First-principles data

| Compound | Space group | Method | D_calc [g/cm³] | Formation energy with respect to competing phases [meV per atom] |
|---|---|---|---|---|
| (SeCl3)(SO3Cl) | R-3 | r2SCAN+D4 | 2.54 | 40 |